Computed values

compound; space group; case; method; remark; theoretical smallest direct gap [eV]
BaAl2SnO6; P4/mmm; at 8 GPa; r2SCAN; doubtful: the gap is so narrow that the bands may be crossed or inverted; 0.211
Mg₂ZnAs₂ (magnesium zinc arsenide); Ibam, No. 72; -; HSE06; -; 0.388
LaScO₂Se; Cmcm, No. 63; +2.4% uniaxial strain along [100]; r2SCAN; -; 2.586
lead titanate; P2₁/m, No. 11; -; AM05; -; 3.248